Formula  Space group  Case  Theory  Remark  Result  measured
hexagonal Re  P6_3/mmc  -  rev-vdW-DF2  -  E_coh 8.08 eV atom⁻¹  Re (hexagonal, P63/mmc): cohesive energy = 8.03 eV per atom
amorphous InGaZnO4 of low density (5.24 g/cm³)  -  Ga atom (bonded to 4 O; 3.94 Å from the defect) (the higher in coupling of 2 such) at interstitial H (charge +1; as a hydroxyl; nearest metals Zn at 2.7 Å, Zn at 2.7 Å, Zn at 2.7 Å, Zn at 3.5 Å and In at 3.8 Å)  r²SCAN  such values missed their lab check; a learned potential made the glass  C_Q (e²qQ/h) of ⁷¹Ga 10.7 MHz; asymmetry η_Q of the quadrupole coupling tensor 0.81  -
the gas-phase dissociation GeF4(NH3)⁺ (in loosely held pieces) → GeF4 + NH3⁺  -  -  ωB97M-V//ωB97X-D3(BJ)  not checked against measurements  dissociation energy (T = 0 K) 0.41 eV  -
gas-phase ion-pair formation e⁻ + SiMe3(iBu) → SiMe2(iBu)⁺ + CH3⁻ + e⁻  -  -  PBE0-D3(BJ)//ωB97X-D3(BJ)  not checked against measurements  reaction threshold energy from thermochemistry at 0 K 9.78 eV  -
hexagonal Co  P6_3/mmc  substrate-free layer, 0.64 nm thick, parallel to the (10-10) plane, 6 atomic layers thick, both Co surface layers 0.71 Å above the subsurface layer as cut, current in the [1-210] direction at 300 K  GGA-PBEsol  not checked against measurements  width-normalized ballistic conductance at ΔE_F = -0.2 eV 11.0 G₀/nm; width-normalized ballistic conductance at ΔE_F = -0.1 eV 10.7 G₀/nm; width-normalized ballistic conductance at ΔE_F = +0.1 eV 10.3 G₀/nm; width-normalized ballistic conductance at ΔE_F = +0.2 eV 11.8 G₀/nm  -
h-BN-like Ga0.75Sc0.25N with 8.33% Lu substitution on the cation sublattice, layers constrained to be planar  -  fully relaxed, single Ga32Sc12Lu4N48 SQS  r²SCAN  the same calculation in HSE06 missed its lab check  calculated VBM–CBM gap (counting any defect levels) 1.84 eV  -
wurtzite GaN with Sb on 4.17% of the cation sites  -  stress-free, one quasi-random Ga46Sb2N48 cell  r²SCAN+rVV10  this method missed its lab check  basal-plane high-frequency permittivity ε_∞,11, 3 ∥ c 5.78; ε_∞ parallel to c 5.97  -
adsorbed Ir(CH2CHCH) on Ir(211)  -  -  optB88-vdW//rev-vdW-DF2  the same calculation in rev-vdW-DF2 missed its lab check  formation energy with Ir(s), CH4(g) and H2(g) as reference states 1.98 eV  -
N vacancy filled by OH in a freestanding h-BN monolayer  -  -  rev-vdW-DF2  one charge is never the lowest in HSE06 (negative U); the conduction band edge is a weakly bound state; such values missed their lab check  charge-state transition level (2+/+) under the CBM 5.54 eV; charge-state transition level (+/0) under the CBM 4.90 eV  -
gaseous SiMe(OMe)  -  name: methoxo(methyl)silicon  ωB97M-V//ωB97X-D3(BJ)  -  RMS radius of the orbital vacated by vertical ionization 1.7 Å  -
gaseous Al(N(CH3)2)(CH3)2  -  -  PBE0-D3(BJ)  -  Al–C(ligand) bond length at the Al centre 1.956 Å; Al–N(ligand) bond length at the Al centre 1.781 Å; q(Al) from IAO population analysis, central atom 1.15 e; atoms-in-molecules (AIM) charge of the central Al 2.33 e  -
complex of one oxygen vacancy and 2 fluorine atoms near the a-Al2O3/a-SiO2 interface  -  at a depth of 0.6 Å in amorphous Al2O3 from interface 1  r²SCAN  one site in one model; not checked against measurements  ΔE of the passivation reaction with F2 molecules as reference, E_F = midgap of a-Al2O3 (ΔE < 0 exothermic) -9.21 eV; energy of the passivation reaction with 2 HF that releases H2 (negative = exothermic), E_F at midgap of amorphous Al2O3 -3.57 eV  -
planar-constrained hexagonal h-AlN with 16.7% of the cations replaced by Ca and 8.33% by V  -  fully relaxed, single Al36Ca8V4N48 SQS  r²SCAN+rVV10  not checked against measurements  energy above the wurtzite phase 228.3 meV per formula unit  -
layer of adsorbed N atoms on Si/Ti-terminated C54 TiSi2(131) (lattice parameters a < b < c)  -  slab area 1.11 × 10⁻¹⁴ cm² per cell  optB88-vdW//rev-vdW-DF2  not checked against measurements; the surface itself rearranges; lies above a mixture of thinner and denser layers in rev-vdW-DF2  ΔE_f per adsorbate at 7.2 nm^-2 vs. N2(g), mean -1.25 eV; ΔE_f per adsorbate at 9.0 nm^-2 vs. N2(g), mean -1.18 eV; ΔE_f per adsorbate at 10.9 nm^-2 vs. N2(g), mean -1.24 eV; ΔE_f per adsorbate at 12.7 nm^-2 vs. N2(g), mean -1.22 eV; ΔE_f per adsorbate at 14.5 nm^-2 vs. N2(g), mean -1.22 eV  -
antipolar orthorhombic (Pbca) Hf0.5Zr0.5O2 with Gd on 12.5% of the cation sites and Nb on 12.5% of the cation sites  -  stress-free, one quasi-random Hf12Zr12Gd4Nb4O64 cell  r²SCAN+rVV10  -  ECN(Gd) 6.8; mean Gd bond length 2.286 Å; ECN(Hf) 6.8; mean Hf bond length 2.139 Å; ECN(Zr) 6.8; mean Zr bond length 2.150 Å  -
hydroxylated monoclinic HfO2(-111) surface (2.3 terminal OH/nm², 2.3 bridging OH/nm²)  -  O atom (bonded to H and C; donating an H bond to O) of intact adsorbed acetic acid, adsorbed at a surface density of 0.76 × 10¹⁴ per cm²  PBEsol ΔSCF on r²SCAN+rVV10 geometries  its lab check passed, but had no case like this; at best metastable, as a reacted form is lower  O 1s core-level binding energy (CLBE, from the surface's pre-adsorption vacuum level, aligned to one measured peak) 538.22 eV; ΔE_B(O 1s) relative to the substrate line 2.87 eV  -
orthorhombic Lu2Ni2In  Cmmm  lattice parameters ordered b > a > c  r²SCAN  -  lattice parameter along the a axis 3.820 Å; lattice parameter b 13.964 Å; lattice parameter c 3.570 Å  -
gas-phase dissociative electron attachment e⁻ + CH2=CMeCOOMe → CH3OC(O)CCH2 + CH3⁻  -  parent molecule: methyl methacrylate  PBE0-D3(BJ)//ωB97X-D3(BJ)  not checked against measurements  reaction threshold energy from thermochemistry at 0 K 4.31 eV  -
elementary step CH2CCH* + * → CHCCH* + H* on Cu(111)  -  -  optB88-vdW//rev-vdW-DF2  the same calculation in rev-vdW-DF2 missed its lab check  activation energy from the adsorbed reactant 1.38 eV  -
Ti2Cu  I4/mmm  r2SCAN structure  PBEsol + Boltzmann transport with a constant mean free path  the same calculation in r2SCAN missed its lab check  low-field Hall coefficient R_0 for H ∥ a at T = 295 K 2.48 ×10⁻¹⁰ m³/C; weak-field ordinary Hall constant at 295 K for a c-axis field (positive if hole-like) -0.400 ×10⁻¹⁰ m³/C; orientationally averaged weak-field ordinary Hall coefficient at 295 K 1.52 ×10⁻¹⁰ m³/C  -
Ge2Si≡Si• center near the interface of HfO2/SiO2 with Si0.75Ge0.25(001) coherently strained to Si  -  0.6 Å into the Si0.75Ge0.25 from interface 4, the lower (001) face of Si0.75Ge0.25 against SiO2, total charge 0, reaction: Si• + HCl → Si-Cl + H  r²SCAN  one path at one site in one model; a route with other bond changes is lower; the released atom ends up bonded, not free; not checked against measurements  TS energy referenced to the separated reactants, neutral dangling bond and gas-phase HCl 1.51 eV  -
Ti(0001) with 0.8×10¹⁴ cm⁻² Cl adsorbed on the terrace  -  etch step *Ti + *Cl → TiCl(g) (the Ti is an adatom, and takes Cl from the terrace), periodic surface cell, 1.19 nm² in area  r²SCAN+rVV10  r2SCAN+rVV10's magnetism here may be an artefact; the open-shell product is less sure  zero-point correction to the reaction energy to the separated products -0.04 eV  -
monoclinic (P21/c) ZrO2 with Gd on 3.12% of the cation sites, Ga on 3.12% of the cation sites and compensating vacancies on 1.56% of the O sites  -  stress-free, one quasi-random Zr30GdGaO63 cell  r²SCAN  -  average low-frequency dielectric constant at constant strain 20.1; minimum principal static dielectric constant (clamped, constant strain) 17.3; intermediate principal static dielectric constant at constant strain 20.8; maximum principal value of the clamped static dielectric tensor (constant strain) 22.2  -
elementary step CHCHC* → C2H2* + C* on Al-terminated θ-phase CuAl2(001)  -  -  rev-vdW-DF2  -  length of the breaking C-C bond at the TS 2.19 Å; modulus of the imaginary harmonic frequency of the transition structure on a rigid slab 134 cm^-1; Bader charge on the adsorbate in the transition state (net) -3.93 e; zero-point energy correction to the forward activation energy -0.08 eV  -
a shorted capacitor of tetragonal (P4mm) BaTiO3 (001) between Pt(001) electrodes  -  9 cation planes thick, ending in TiO2, fcc Pt strained to fit the film, abrupt single-domain model, polarity named as it started, at the interface that the polarization points away from  r²SCAN+rVV10  not checked against measurements; the film lost most of its polarization as it relaxed  film–electrode spacing, measured from the outermost cations to the first electrode plane 2.07 Å; intralayer buckling of the electrode's 1st layer 0.00 Å; Bader charge per unit area of the electrode half nearer the interface 0.03 e/nm²; average Bader charge of the film's outermost O atoms -1.15 e; maximum O–cation rumpling at the film's termination (positive for O outward) -0.05 Å  -
decomposition of surface-bound Ru(cyclo-CCHCHCHCH)(C2H5)(CO)2 to adsorbed Ru(C2H5)(CO)2 and adsorbed cyclo-CCHCHCHCH on ruthenium (0001)  -  -  harmonic transition-state theory on r²SCAN+rVV10//rev-vdW-DF2  the same calculation in rev-vdW-DF2 missed its lab check on barriers  log10(k_rev/s⁻¹) at 300 °C, per site at unit coverages 7.6  -
polar orthorhombic (Pca21) Hf0.5Zr0.5O2  -  (011) film at -3% biaxial strain, one quasi-random Hf16Zr16O64 cell, single domain, axis 1 the long one and 3 along the polarization as counted from fluorite  r²SCAN+rVV10  not checked against measurements  piezoelectric strain coefficient d33,f of a clamped thin film, normal to the film plane -0.99 pm/V  -
two-atom system of uncharged Br and Rh in free space  -  lowest electronic state found, relative to the separated-atom limit  scalar-relativistic PBE0  not checked against measurements; the basis may hold a barely bound electron too tightly  interatomic potential at 0.35 Å 6472.6 eV; interatomic potential at 0.4 Å 4563.7 eV  -
the gas-phase reaction MoCl5 + cyclo[OSiH2OSiH2OSiH2] → Mo(OSiH2OSiH2OSiH2Cl)Cl4  -  second reactant: a molecular model of a siloxane ring of three Si; surface modeled: silica  ωB97X-D3(BJ)  the new group bends back onto the metal, which a surface may not allow; the bond is only partly broken in the product  Hirshfeld charge of the molybdenum atom in the product 0.70 e; reaction-centre Si charge in the product by Hirshfeld partitioning 0.44 e  -
Al(CH3CH(CH2)CH3)2Br on Al/Sc-terminated Al3Sc(111)  -  -  r²SCAN+rVV10//rev-vdW-DF2  the same calculation in rev-vdW-DF2 missed its lab check on binding energies  harmonic Gibbs free energy of adsorption at 10 Pa and 200 °C -0.52 eV; harmonic Gibbs free energy of adsorption at 10 Pa and 300 °C -0.22 eV; harmonic Gibbs free energy of adsorption at 10 Pa and 400 °C 0.08 eV  -
4H-SiC  P63mc  interstitial C next to interstitial H, 4H polytype, charge -1, C1 symmetry, local vibrational mode: the 6th highest of 7 found about its light atoms, mostly of atoms other than the defect's H and C, in a phonon gap  r²SCAN  its lab check passed, but had no case like this; further local modes may be missing  harmonic wavenumber 697 cm^-1; ω_harm (¹²C → ¹³C at the defect's C) 696 cm^-1; harmonic wavenumber (¹³C in place of ¹²C at a nearby C) 691 cm-1  -
cubic TiN  Fm-3m  uniaxial tension along [111] superimposed on a constant hydrostatic pressure of 8 GPa, other stress components relaxed, stress and strain relative to the hydrostatic state  GGA-PBEsol  -  true tensile stress σ at ε = 1% 4.61 GPa; true tensile stress σ at ε = 2.5% 11.4 GPa; true tensile stress σ at ε = 5% 22.4 GPa; true tensile stress σ at ε = 7.5% 33.0 GPa; true tensile stress σ at ε = 10% 43.3 GPa; true tensile stress σ at ε = 12.5% 53.1 GPa  -